{"compound": "diffusion of the pair of substitutional Si and a vacancy on Ni sites along the Σ7 (321)[-111] symmetric tilt grain boundary in CsCl-type NiAl", "method": "DFT (r2SCAN)", "remark": "not checked against measurements; a path might leave an antisite behind", "migration barrier (along [-111]) [eV]": 2.00, "migration barrier (along [1-45]) [eV]": 2.35}
{"compound": "VN", "space_group": "P-6m2", "system": "Os migration by the vacancy mechanism, on N's site, paired with a vacancy of N", "method": "RPBE on r²SCAN geometries", "remark": "not checked against measurements; activation energies built on it missed their lab check", "migration barrier (within the (001) plane) [eV]": 3.54, "upper bound on the migration barrier (in all three dimensions) [eV]": 3.54, "top of the highest hop in which the guest moves (above the lowest guest-vacancy pair) [eV]": 3.54}
{"compound": "Ti2CN", "space_group": "I41/amd", "system": "Re migration by the interstitial mechanism, an ordered alloy", "method": "PBEsol on r²SCAN geometries", "remark": "not checked against measurements", "migration barrier (along [100]) [eV]": 1.24, "migration barrier (in all three dimensions) [eV]": 1.45, "solution energy at the highest saddle (against bulk Re) [eV]": 11.26}
{"compound": "Mo2C", "space_group": "Pbcn, no. 60", "system": "interstitial vanadium diffusion, lattice constants a < c < b", "method": "optB86b-vdW on r²SCAN geometries", "remark": "not checked against measurements", "migration barrier (along [001]) [eV]": 1.01, "migration barrier (in all three dimensions) [eV]": 1.61, "solution energy at the highest saddle (against bulk V) [eV]": 4.85}
{"compound": "Ni2Si", "space_group": "Pnma, no. 62", "system": "vacancy-assisted copper migration, substitutional on the Ni site, paired with a Ni vacancy, b < a < c setting", "method": "RPBE on r²SCAN geometries", "remark": "not checked against measurements; activation energies built on it missed their lab check", "migration barrier (along [010]) [eV]": 1.05, "upper bound on the migration barrier (within the (100) plane) [eV]": 1.16, "upper bound on the migration barrier (in all three dimensions) [eV]": 1.27, "top of the highest hop in which the guest moves (above the lowest guest-vacancy pair) [eV]": 1.05}
{"compound": "TiSi2", "space_group": "Fddd, no. 70", "system": "interstitial osmium (Os_i) diffusion, cell setting with a < b < c", "method": "DFT (r2SCAN)", "remark": "not checked against measurements", "migration barrier (along [110]) [eV]": 0.50, "migration barrier (in all three dimensions) [eV]": 0.64, "solution energy at the highest saddle (against bulk Os) [eV]": 3.20}
{"compound": "RhAl", "space_group": "Pm-3m, no. 221", "system": "vacancy-assisted molybdenum migration, substituting for Rh, as a complex with a vacant Rh site", "method": "RPBE on r²SCAN geometries", "remark": "not checked against measurements; activation energies built on it missed their lab check", "migration barrier (in all three dimensions) [eV]": 3.21, "top of the highest hop in which the guest moves (above the lowest guest-vacancy pair) [eV]": 3.21}
{"compound": "Nb4N3", "space_group": "I4/mmm, no. 139", "system": "interstitial cadmium (Cd_i) diffusion", "method": "PBEsol on r²SCAN geometries", "remark": "not checked against measurements", "migration barrier (within the (001) plane) [eV]": 3.32, "upper bound on the migration barrier (in all three dimensions) [eV]": 4.39, "solution energy at the highest saddle (against bulk Cd) [eV]": 10.08}
{"compound": "RhSi", "space_group": "Pnma, no. 62", "system": "interstitial chromium (Cr_i) diffusion, cell setting with b < a < c", "method": "RPBE on r²SCAN geometries", "remark": "not checked against measurements", "migration barrier (along [010]) [eV]": 0.88, "migration barrier (within the (100) plane) [eV]": 1.08, "migration barrier (in all three dimensions) [eV]": 1.40, "solution energy at the highest saddle (against bulk Cr) [eV]": 3.93}
{"compound": "W", "space_group": "Pm-3n, no. 223", "system": "interstitial iron (Fe_i) diffusion", "method": "RPBE on r²SCAN geometries", "remark": "not checked against measurements; activation energies built on it missed their lab check", "migration barrier (in all three dimensions) [eV]": 0.71}
{"compound": "Ti2AlC", "space_group": "P63/mmc, no. 194", "system": "interstitial tungsten (W_i) diffusion", "method": "optB86b-vdW on r²SCAN geometries", "remark": "not checked against measurements; a lower, disordered structure isn't counted; a lower path may be missing", "migration barrier (within the (001) plane) [eV]": 0.33, "upper bound on the migration barrier (in all three dimensions) [eV]": 6.29, "solution energy at the highest saddle (against bulk W) [eV]": 2.90, "migration barrier as a true interstitial, never resting on a host atom's site [eV]": 0.30}
{"compound": "fluorite CaF2", "system": "interstitial tin (Sn_i) diffusion, path: the lowest for long-range travel, charge +2", "method": "DFT (r2SCAN)", "remark": "depends on the cell's size; not checked against measurements", "migration barrier [eV]": 2.65}
{"compound": "diffusion of the pair of substitutional Zn and a vacancy on Al sites along the Σ5 (310)[001] symmetric tilt grain boundary in CsCl-type IrAl", "method": "DFT-PBEsol", "remark": "not checked against measurements", "migration barrier (along [001]) [eV]": 1.08, "migration barrier (along [1-30]) [eV]": 4.16, "migration barrier in the easiest direction minus the bulk's [eV]": -1.45, "migration barrier in the easiest direction minus the bulk's, plus the segregation energy [eV]": -1.18}
{"compound": "WC", "space_group": "P-6m2, no. 187", "system": "vacancy-assisted beryllium migration, substituting for C, as a complex with a vacant C site", "method": "PBEsol on r²SCAN geometries", "remark": "not checked against measurements; activation energies built on it missed their lab check", "migration barrier (within the (001) plane) [eV]": 2.99, "upper bound on the migration barrier (in all three dimensions) [eV]": 5.02, "top of the highest hop in which the guest moves (above the lowest guest-vacancy pair) [eV]": 0.83}
{"compound": "interstitial B transport along the Σ3 (112)[1-10] symmetric tilt grain boundary of CsCl-prototype RuAl", "method": "DFT (r2SCAN)", "remark": "not checked against measurements", "migration barrier (along [1-10]) [eV]": 1.89, "migration barrier (along [11-1]) [eV]": 2.62, "migration barrier in the easiest direction minus the bulk's [eV]": 0.51, "migration barrier in the easiest direction minus the bulk's, plus the segregation energy [eV]": -0.83}
{"compound": "W2C", "space_group": "P-31m, no. 162", "system": "vacancy-assisted rhodium migration, substituting for W, as a complex with a vacant W site", "method": "PBEsol on r²SCAN geometries", "remark": "not checked against measurements; activation energies built on it missed their lab check", "migration barrier (along [001]) [eV]": 3.03, "upper bound on the migration barrier (in all three dimensions) [eV]": 3.37, "top of the highest hop in which the guest moves (above the lowest guest-vacancy pair) [eV]": 1.98}
{"compound": "diffusion of the interstitial B along the Σ5 (310)[001] symmetric tilt grain boundary in fluorite NiSi2", "method": "DFT-PBEsol", "remark": "not checked against measurements", "migration barrier (along [001]) [eV]": 1.61}
{"compound": "ZrN", "space_group": "Fm-3m", "system": "Fe migration by the vacancy mechanism, on Zr's site, paired with a vacancy of Zr", "method": "DFT (r2SCAN)", "remark": "not checked against measurements; activation energies built on it missed their lab check", "migration barrier (in all three dimensions) [eV]": 3.03, "top of the highest hop in which the guest moves (above the lowest guest-vacancy pair) [eV]": 3.03}
{"compound": "silicon vacancy defect on the (101)-oriented surface of ThSi2-type LaSi2 terminated by Si atoms", "system": "unreconstructed", "method": "RPBE", "remark": "the same calculation in r2SCAN missed its lab check on pure metals' adatoms; its lowest form is 2 × Si vacancy plus Si adatom; a lower path may exist; a lower form of the defect may exist; may not be converged with the cell's size; another, rearranged cut of this plane is lower; this ideal face wouldn't be stable in equilibrium", "migration barrier (across [010]) [eV]": 1.92, "saddle-point energy relative to the unreconstructed defect (across [010]) [eV]": 1.81}
{"compound": "TiN", "space_group": "Fm-3m, no. 225", "system": "interstitial niobium (Nb_i) diffusion", "method": "RPBE on r²SCAN geometries", "remark": "not checked against measurements; a lower path may be missing", "migration barrier (in all three dimensions) [eV]": 1.78, "solution energy at the highest saddle (against bulk Nb) [eV]": 11.44}
{"compound": "NbN", "space_group": "P-6m2, no. 187", "system": "interstitial beryllium (Be_i) diffusion", "method": "RPBE on r²SCAN geometries", "remark": "not checked against measurements", "migration barrier (within the (001) plane) [eV]": 4.56, "upper bound on the migration barrier (in all three dimensions) [eV]": 5.08, "solution energy at the highest saddle (against bulk Be) [eV]": 6.67}
{"compound": "ZrSiO4", "space_group": "I41/amd", "system": "In migration by the interstitial mechanism, path: the lowest for long-range travel along one line, charge +3", "method": "hybrid DFT (HSE06)", "remark": "not checked against measurements", "migration barrier [eV]": 0.25}
{"compound": "OsAl", "space_group": "Pm-3m", "system": "Pt migration by the vacancy mechanism, on Os's site, paired with a vacancy of Os", "method": "optB86b-vdW on r²SCAN geometries", "remark": "not checked against measurements; an upper bound; activation energies built on it missed their lab check", "migration barrier (in all three dimensions) [eV]": 2.99, "top of the highest hop in which the guest moves (above the lowest guest-vacancy pair) [eV]": 2.57}
{"compound": "NbC", "space_group": "Fm-3m, no. 225", "system": "vacancy-assisted silver migration, substituting for Nb, as a complex with a vacant Nb site", "method": "RPBE on r²SCAN geometries", "remark": "not checked against measurements; the ideal crystal is unstable in this method; an upper bound; activation energies built on it missed their lab check", "migration barrier (in all three dimensions) [eV]": 3.42, "top of the highest hop in which the guest moves (above the lowest guest-vacancy pair) [eV]": 2.35}